First-principles data

| Crystal | Symmetry | Method | Result |
|---|---|---|---|
| BaZn3Sn4O12 | Im-3 | DFT-r2SCAN | one-dimensional rms displacement of Ba atoms at 298 K 0.062 Å; one-dimensional rms displacement of Zn atoms at 298 K 0.103 Å; one-dimensional rms displacement of Sn atoms at 298 K 0.055 Å; one-dimensional rms displacement of O atoms at 298 K 0.078 Å |
| monoclinic MnCrF4 | P21/c, no. 14 | r2SCAN+U | one-dimensional rms displacement of Mn atoms at 298 K 0.096 Å; one-dimensional rms displacement of Cr atoms at 298 K 0.097 Å; one-dimensional rms displacement of F atoms at 298 K 0.128 Å |